Calculated properties

PBEsol predicts that a neutral indium-on-silver antisite defect (site 2 of 2) in Sr<sub>5</sub>Ag<sub>2</sub>In (Fmmm) (simulation box of 32 atoms) (remark: doubtful: a label or description may not fit the structure that was computed) has an average DOS within approximately ±0.4 eV of the Fermi level of 0.839 states/eV per atom.
r2SCAN predicts that a (1 1 0) slab of NaAgC<sub>2</sub> (P4/mmm) (13.1 Å slab) has a computed direct gap E<sub>g</sub>,dir of 2.075 eV.